Simulation summary

Formula & Symmetry & Case & Functional & Remark & Result \\
\hline
HfZr2N4 & Cmcm & electrons & r²SCAN with spin–orbit coupling & The undoped crystal's own electrons and holes change the coefficient by 10 μV/K or more up to 10¹⁸ per cm³ at 300 K, up to 10¹⁹ at 600 K and up to 10²⁰ at 900 K, and the second set's often at heavier doping and lower temperature too. Those values hang on the gap, and on giving electrons and holes the same relaxation time. r2SCAN usually makes a gap too narrow. HSE06 gives these bands a gap of 0.71 eV & Seebeck coefficient at 900 K (doping 1e+18 per cm³) -58 μV/K; Seebeck coefficient at 900 K (doping 1e+19 per cm³) -101 μV/K; Seebeck coefficient at 900 K (doping 1e+20 per cm³) -187 μV/K; Seebeck coefficient at 900 K (doping 1e+21 per cm³) -72 μV/K \\
ZnGaAlTe$_{3}$Se & P1 & hole transport & r²SCAN with spin–orbit coupling & - & Seebeck coefficient at 900 K (doping 1e+18 per cm³) 653 μV/K; Seebeck coefficient at 900 K (doping 1e+19 per cm³) 456 μV/K; Seebeck coefficient at 900 K (doping 1e+20 per cm³) 271 μV/K; Seebeck coefficient at 900 K (doping 1e+21 per cm³) 123 μV/K \\
Y$_{2}$MgGe$_{2}$ & P4/mbm & hole transport & r²SCAN with spin–orbit coupling & The undoped crystal's own electrons and holes change the coefficient by 10 μV/K or more up to 10²¹ per cm³ at 300 K, up to 10²¹ at 600 K and up to 10²¹ at 900 K, and the second set's often at heavier doping and lower temperature too. Those values hang on the overlap, and on giving electrons and holes the same relaxation time. r2SCAN can close a real gap. HSE06 gives these bands no gap & Seebeck coefficient at 900 K (doping 1e+18 per cm³) 7 μV/K; Seebeck coefficient at 900 K (doping 1e+19 per cm³) 7 μV/K; Seebeck coefficient at 900 K (doping 1e+20 per cm³) 7 μV/K; Seebeck coefficient at 900 K (doping 1e+21 per cm³) 7 μV/K \\
Cu$_{9}$SbAs$_{2}$S$_{12}$ & I-42m & hole transport & r²SCAN with spin–orbit coupling & The undoped crystal's own electrons and holes change the coefficient by 10 μV/K or more up to 10²⁰ per cm³ at 300 K, up to 10²⁰ at 600 K and up to 10²¹ at 900 K, and the second set's often at heavier doping and lower temperature too. Those values hang on the overlap, and on giving electrons and holes the same relaxation time. r2SCAN can close a real gap. HSE06 gives these bands a gap of 0.62 eV & Seebeck coefficient at 900 K (doping 1e+18 per cm³) 32 μV/K; Seebeck coefficient at 900 K (doping 1e+19 per cm³) 34 μV/K; Seebeck coefficient at 900 K (doping 1e+20 per cm³) 55 μV/K; Seebeck coefficient at 900 K (doping 1e+21 per cm³) 120 μV/K \\
MgSb$_{2}$Te$_{4}$ & R-3m & electrons as charge carriers & HSE06 with spin–orbit coupling & - & Seebeck coefficient at 900 K (doping 1e+18 per cm³) -275 μV/K; Seebeck coefficient at 900 K (doping 1e+19 per cm³) -395 μV/K; Seebeck coefficient at 900 K (doping 1e+20 per cm³) -258 μV/K; Seebeck coefficient at 900 K (doping 1e+21 per cm³) -123 μV/K \\
rock-salt PbSe & Fm-3m & holes & HSE06 with spin–orbit coupling & - & Seebeck coefficient at 900 K (doping 1e+18 per cm³) 15 μV/K; Seebeck coefficient at 900 K (doping 1e+19 per cm³) 154 μV/K; Seebeck coefficient at 900 K (doping 1e+20 per cm³) 187 μV/K; Seebeck coefficient at 900 K (doping 1e+21 per cm³) 118 μV/K \\
lucabindiite (KAs$_{4}$O$_{6}$Cl) & - & hole transport & HSE06 with spin–orbit coupling & - & Seebeck coefficient at 900 K (doping 1e+18 per cm³) 786 μV/K; Seebeck coefficient at 900 K (doping 1e+19 per cm³) 588 μV/K; Seebeck coefficient at 900 K (doping 1e+20 per cm³) 390 μV/K; Seebeck coefficient at 900 K (doping 1e+21 per cm³) 192 μV/K \\
elpasolite Rb2NaAlF6 & Fm-3m & electrons & HSE06 with spin–orbit coupling & - & Seebeck coefficient at 900 K (doping 1e+18 per cm³) -544 μV/K; Seebeck coefficient at 900 K (doping 1e+19 per cm³) -348 μV/K; Seebeck coefficient at 900 K (doping 1e+20 per cm³) -164 μV/K \\
Cu3TaTeSe2S & Cm & holes & HSE06 with spin–orbit coupling & - & Seebeck coefficient at 900 K (doping 1e+18 per cm³) 609 μV/K; Seebeck coefficient at 900 K (doping 1e+19 per cm³) 413 μV/K; Seebeck coefficient at 900 K (doping 1e+20 per cm³) 236 μV/K; Seebeck coefficient at 900 K (doping 1e+21 per cm³) 120 μV/K \\
Ga$_{4}$SnO$_{7}$ & Pmn2$_{1}$ & electrons as charge carriers & r²SCAN with spin–orbit coupling & - & Seebeck coefficient at 900 K (doping 1e+18 per cm³) -615 μV/K; Seebeck coefficient at 900 K (doping 1e+19 per cm³) -417 μV/K; Seebeck coefficient at 900 K (doping 1e+20 per cm³) -227 μV/K; Seebeck coefficient at 900 K (doping 1e+21 per cm³) -87 μV/K \\
BaSrPdO$_{3}$ & C2/m & electrons as charge carriers & HSE06 with spin–orbit coupling & - & Seebeck coefficient at 900 K (doping 1e+18 per cm³) -702 μV/K; Seebeck coefficient at 900 K (doping 1e+19 per cm³) -504 μV/K; Seebeck coefficient at 900 K (doping 1e+20 per cm³) -306 μV/K; Seebeck coefficient at 900 K (doping 1e+21 per cm³) -115 μV/K \\
KTiPSe$_{5}$ & C2/m & electrons as charge carriers & HSE06 with spin–orbit coupling & - & Seebeck coefficient at 900 K (doping 1e+18 per cm³) -693 μV/K; Seebeck coefficient at 900 K (doping 1e+19 per cm³) -496 μV/K; Seebeck coefficient at 900 K (doping 1e+20 per cm³) -296 μV/K; Seebeck coefficient at 900 K (doping 1e+21 per cm³) -91 μV/K \\
Zr$_{3}$Ni$_{3}$Sb$_{4}$ & I-43d & electrons as charge carriers & r²SCAN with spin–orbit coupling & The undoped crystal's own electrons and holes change the coefficient by 10 μV/K or more up to 10¹⁹ per cm³ at 600 K and up to 10¹⁹ at 900 K, and the second set's often at heavier doping and lower temperature too. Those values hang on the gap, and on giving electrons and holes the same relaxation time. HSE06 gives these bands a gap of 0.55 eV & Seebeck coefficient at 900 K (doping 1e+18 per cm³) -171 μV/K; Seebeck coefficient at 900 K (doping 1e+19 per cm³) -219 μV/K; Seebeck coefficient at 900 K (doping 1e+20 per cm³) -220 μV/K; Seebeck coefficient at 900 K (doping 1e+21 per cm³) -97 μV/K \\
InSbS & C2/m & electrons as charge carriers & r²SCAN with spin–orbit coupling & - & Seebeck coefficient at 900 K (doping 1e+18 per cm³) -532 μV/K; Seebeck coefficient at 900 K (doping 1e+19 per cm³) -340 μV/K; Seebeck coefficient at 900 K (doping 1e+20 per cm³) -181 μV/K; Seebeck coefficient at 900 K (doping 1e+21 per cm³) -103 μV/K \\
CaCuScSeS2 & Cmcm & holes & r²SCAN with spin–orbit coupling & The undoped crystal's own electrons and holes change the coefficient by 10 μV/K or more up to 10¹⁸ per cm³ at 900 K, and the second set's often at heavier doping and lower temperature too. Those values hang on the gap, and on giving electrons and holes the same relaxation time. r2SCAN usually makes a gap too narrow. HSE06 gives these bands a gap of 1.64 eV & Seebeck coefficient at 900 K (doping 1e+18 per cm³) 534 μV/K; Seebeck coefficient at 900 K (doping 1e+19 per cm³) 508 μV/K; Seebeck coefficient at 900 K (doping 1e+20 per cm³) 315 μV/K; Seebeck coefficient at 900 K (doping 1e+21 per cm³) 130 μV/K \\
RbLiMoO$_{4}$ & Cc & electrons as charge carriers & HSE06 with spin–orbit coupling & The electrons are so heavy that they may hop rather than move in bands, which the calculation assumes & Seebeck coefficient at 900 K (doping 1e+18 per cm³) -833 μV/K; Seebeck coefficient at 900 K (doping 1e+19 per cm³) -635 μV/K; Seebeck coefficient at 900 K (doping 1e+20 per cm³) -436 μV/K; Seebeck coefficient at 900 K (doping 1e+21 per cm³) -237 μV/K \\
Ca$_{2}$BiIrO$_{8}$ & Cmmm & electrons as charge carriers & r²SCAN with spin–orbit coupling & The undoped crystal's own electrons and holes change the coefficient by 10 μV/K or more up to 10¹⁸ per cm³ at 300 K, up to 10²⁰ at 600 K and up to 10²¹ at 900 K, and the second set's often at heavier doping and lower temperature too. Those values, of which some even have their sign reversed, hang on the gap, and on giving electrons and holes the same relaxation time. r2SCAN usually makes a gap too narrow. HSE06 gives these bands a gap of 1.25 eV & Seebeck coefficient at 900 K (doping 1e+18 per cm³) 204 μV/K; Seebeck coefficient at 900 K (doping 1e+19 per cm³) 197 μV/K; Seebeck coefficient at 900 K (doping 1e+20 per cm³) 95 μV/K; Seebeck coefficient at 900 K (doping 1e+21 per cm³) -174 μV/K \\
Cu2HgSnTe3S & Cm & mobile holes (h⁺) & r²SCAN with spin–orbit coupling & The undoped crystal's own electrons and holes change the coefficient by 10 μV/K or more up to 10²⁰ per cm³ at 300 K, up to 10²⁰ at 600 K and up to 10²⁰ at 900 K, and the second set's often at heavier doping and lower temperature too. Those values, of which some even have their sign reversed, hang on the overlap, and on giving electrons and holes the same relaxation time. r2SCAN can close a real gap. HSE06 gives these bands a gap of 0.25 eV & Seebeck coefficient at 900 K (doping 1e+18 per cm³) -22 μV/K; Seebeck coefficient at 900 K (doping 1e+19 per cm³) -14 μV/K; Seebeck coefficient at 900 K (doping 1e+20 per cm³) 60 μV/K; Seebeck coefficient at 900 K (doping 1e+21 per cm³) 117 μV/K \\
Ba$_{2}$PO$_{3}$N & Pnma & hole transport & HSE06 with spin–orbit coupling & - & Seebeck coefficient at 900 K (doping 1e+18 per cm³) 766 μV/K; Seebeck coefficient at 900 K (doping 1e+19 per cm³) 568 μV/K; Seebeck coefficient at 900 K (doping 1e+20 per cm³) 370 μV/K; Seebeck coefficient at 900 K (doping 1e+21 per cm³) 179 μV/K \\
Al$_{2}$SiSe & I-42d & electrons as charge carriers & r²SCAN with spin–orbit coupling & - & Seebeck coefficient at 900 K (doping 1e+18 per cm³) -615 μV/K; Seebeck coefficient at 900 K (doping 1e+19 per cm³) -419 μV/K; Seebeck coefficient at 900 K (doping 1e+20 per cm³) -231 μV/K; Seebeck coefficient at 900 K (doping 1e+21 per cm³) -89 μV/K \\
AgCuInGaTe4 & I-4 & holes & HSE06 with spin–orbit coupling & - & Seebeck coefficient at 900 K (doping 1e+18 per cm³) 580 μV/K; Seebeck coefficient at 900 K (doping 1e+19 per cm³) 398 μV/K; Seebeck coefficient at 900 K (doping 1e+20 per cm³) 213 μV/K; Seebeck coefficient at 900 K (doping 1e+21 per cm³) 84 μV/K \\
SnGe$_{3}$Te$_{4}$ & Pmn2$_{1}$ & electrons as charge carriers & r²SCAN with spin–orbit coupling & The undoped crystal's own electrons and holes change the coefficient by 10 μV/K or more up to 10¹⁸ per cm³ at 600 K and up to 10¹⁹ at 900 K, and the second set's often at heavier doping and lower temperature too. Those values, of which some even have their sign reversed, hang on the gap, and on giving electrons and holes the same relaxation time. r2SCAN usually makes a gap too narrow. HSE06 gives these bands a gap of 0.64 eV & Seebeck coefficient at 900 K (doping 1e+18 per cm³) 98 μV/K; Seebeck coefficient at 900 K (doping 1e+19 per cm³) -161 μV/K; Seebeck coefficient at 900 K (doping 1e+20 per cm³) -339 μV/K; Seebeck coefficient at 900 K (doping 1e+21 per cm³) -178 μV/K \\
HgZnTe$_{2}$ & Cm & hole transport & r²SCAN with spin–orbit coupling & The undoped crystal's own electrons and holes change the coefficient by 10 μV/K or more up to 10¹⁸ per cm³ at 600 K and up to 10¹⁹ at 900 K, and the second set's often at heavier doping and lower temperature too. Those values, of which some even have their sign reversed, hang on the gap, and on giving electrons and holes the same relaxation time. r2SCAN usually makes a gap too narrow. HSE06 gives these bands a gap of 0.72 eV & Seebeck coefficient at 900 K (doping 1e+18 per cm³) -83 μV/K; Seebeck coefficient at 900 K (doping 1e+19 per cm³) 313 μV/K; Seebeck coefficient at 900 K (doping 1e+20 per cm³) 212 μV/K; Seebeck coefficient at 900 K (doping 1e+21 per cm³) 78 μV/K \\
Na$_{2}$HPO$_{4}$ & P2$_{1}$/c & electrons as charge carriers & r²SCAN with spin–orbit coupling & - & Seebeck coefficient at 900 K (doping 1e+18 per cm³) -549 μV/K; Seebeck coefficient at 900 K (doping 1e+19 per cm³) -352 μV/K; Seebeck coefficient at 900 K (doping 1e+20 per cm³) -168 μV/K \\
La$_{2}$Ti$_{2}$O$_{5}$S$_{2}$ & I4/mmm & electrons as charge carriers & HSE06 with spin–orbit coupling & - & Seebeck coefficient at 900 K (doping 1e+18 per cm³) -667 μV/K; Seebeck coefficient at 900 K (doping 1e+19 per cm³) -469 μV/K; Seebeck coefficient at 900 K (doping 1e+20 per cm³) -271 μV/K; Seebeck coefficient at 900 K (doping 1e+21 per cm³) -90 μV/K \\
Sc$_{2}$Te$_{3}$ & P-31c & hole transport & r²SCAN with spin–orbit coupling & The undoped crystal's own electrons and holes change the coefficient by 10 μV/K or more up to 10¹⁸ per cm³ at 300 K, up to 10¹⁹ at 600 K and up to 10²⁰ at 900 K, and the second set's often at heavier doping and lower temperature too. Those values hang on the gap, and on giving electrons and holes the same relaxation time. r2SCAN usually makes a gap too narrow. HSE06 gives these bands a gap of 0.54 eV & Seebeck coefficient at 900 K (doping 1e+18 per cm³) 116 μV/K; Seebeck coefficient at 900 K (doping 1e+19 per cm³) 126 μV/K; Seebeck coefficient at 900 K (doping 1e+20 per cm³) 130 μV/K \\
AgBiCr$_{2}$O$_{8}$ & I-4 & hole transport & r²SCAN with spin–orbit coupling & The undoped crystal's own electrons and holes change the coefficient by 10 μV/K or more up to 10¹⁹ per cm³ at 900 K, and the second set's often at heavier doping and lower temperature too. Those values hang on the gap, and on giving electrons and holes the same relaxation time. r2SCAN usually makes a gap too narrow. HSE06 gives these bands a gap of 2.28 eV; The holes are so heavy that they may hop rather than move in bands, which the calculation assumes & Seebeck coefficient at 900 K (doping 1e+18 per cm³) 241 μV/K; Seebeck coefficient at 900 K (doping 1e+19 per cm³) 648 μV/K; Seebeck coefficient at 900 K (doping 1e+20 per cm³) 460 μV/K; Seebeck coefficient at 900 K (doping 1e+21 per cm³) 262 μV/K \\
CuGaSnSe$_{4}$ & I-4 & hole transport & r²SCAN with spin–orbit coupling & The undoped crystal's own electrons and holes change the coefficient by 10 μV/K or more up to 10¹⁹ per cm³ at 900 K, and the second set's often at heavier doping and lower temperature too. Those values hang on the gap, and on giving electrons and holes the same relaxation time. r2SCAN usually makes a gap too narrow. HSE06 gives these bands a gap of 1.31 eV & Seebeck coefficient at 900 K (doping 1e+18 per cm³) 52 μV/K; Seebeck coefficient at 900 K (doping 1e+19 per cm³) 530 μV/K; Seebeck coefficient at 900 K (doping 1e+20 per cm³) 359 μV/K; Seebeck coefficient at 900 K (doping 1e+21 per cm³) 179 μV/K \\
Sc3IrO6 & R-3 & holes & r²SCAN with spin–orbit coupling & The holes are so heavy that they may hop rather than move in bands, which the calculation assumes & Seebeck coefficient at 900 K (doping 1e+18 per cm³) 834 μV/K; Seebeck coefficient at 900 K (doping 1e+19 per cm³) 636 μV/K; Seebeck coefficient at 900 K (doping 1e+20 per cm³) 437 μV/K; Seebeck coefficient at 900 K (doping 1e+21 per cm³) 235 μV/K \\
ZrRhBi & F-43m & hole transport & HSE06 with spin–orbit coupling & - & Seebeck coefficient at 900 K (doping 1e+18 per cm³) 643 μV/K; Seebeck coefficient at 900 K (doping 1e+19 per cm³) 460 μV/K; Seebeck coefficient at 900 K (doping 1e+20 per cm³) 269 μV/K; Seebeck coefficient at 900 K (doping 1e+21 per cm³) 118 μV/K \\
Ca$_{2}$CuZn$_{2}$P$_{3}$ & P6$_{3}$/mmc & hole transport & HSE06 with spin–orbit coupling & - & Seebeck coefficient at 900 K (doping 1e+18 per cm³) 403 μV/K; Seebeck coefficient at 900 K (doping 1e+19 per cm³) 389 μV/K; Seebeck coefficient at 900 K (doping 1e+20 per cm³) 199 μV/K \\
MoTe2 & P-6m2 & holes & r²SCAN with spin–orbit coupling & The undoped crystal's own electrons and holes change the coefficient by 10 μV/K or more up to 10¹⁹ per cm³ at 900 K, and the second set's often at heavier doping and lower temperature too. Those values hang on the gap, and on giving electrons and holes the same relaxation time. r2SCAN usually makes a gap too narrow. HSE06 gives these bands a gap of 1.25 eV & Seebeck coefficient at 900 K (doping 1e+18 per cm³) 200 μV/K; Seebeck coefficient at 900 K (doping 1e+19 per cm³) 486 μV/K; Seebeck coefficient at 900 K (doping 1e+20 per cm³) 308 μV/K; Seebeck coefficient at 900 K (doping 1e+21 per cm³) 159 μV/K \\